First-principles data

formula & system & functional & remark & Zr 3d5/2 BE shift from the substrate signal [eV] \\
\hline
($\bar{1}$11)-oriented monoclinic ZrO$_{2}$ after surface hydroxylation (4.5 × 10¹⁴ OH/cm² in bridging sites) & surface Zr atom (bonded to 6 O, and to S of the adsorbate; 1.2 Å below the adsorbate-free surface's top heavy atom) beside reacted MeSH (split into CH3S (on Zr) and H (on O)), adsorbed at an areal density of 0.75/nm² & HSE06 ΔSCF on r2SCAN+rVV10 geometries & its lab check passed, but had no case like this; other products may be lower; less sure for a transition metal in a compound & -0.06 \\